Computed values

r2SCAN meta-GGA run on GdAu₃O₆ (gadolinium gold oxide) (R3̄, No. 148), (101̄1) face finished: surface formation energy = 1.1 J/m^2